DFT results

TiSiCO6 in P2 was studied in B3LYP, where its calculated band gap Eg equals 5.67 eV.